HSE06-D3(BJ)//r2SCAN+rVV10 predicts that the etch step (*Si)2(*SiF)SiF + F2(g) → (*Si)2SiF2 + *SiF2 (F2 breaking the Si-Si dimer bond; biaxially strained by -2%) on F/Si(100)-(2×1) with F-Si-Si-F dimers (computational cell spanning 1.14 nm² in the surface plane) (remark: not checked against measurements) has a product energy relative to the separated reactants of -8.09 eV. rev-vdW-DF2//r2SCAN+rVV10 predicts that the reaction [C5H13O2Si]* + Ru(chd)(CO)3 → [C5H13O2Si]Ru(chd)(CO)2* + CO (Ru(chd)(CO)3 = tricarbonyl(1,3-cyclohexadiene)ruthenium) at a full inhibitor layer of trimethoxy(propyl)silane (bound by Si(nPr)(OMe)3 + H* → SiC5H13O2* + CH4O; 2.8 per nm²) on a-SiO2 slab with 4.1 surface OH per nm² (cell footprint 1.45 nm²) (remark: not checked against measurements; an unconfirmed saddle; one patch of a glass that a learned potential made; the slab has a lower form) has a ΔE_TS (vs. separated reactants) of 1.51 eV and an activation barrier from the adsorbed state of 2.04 eV.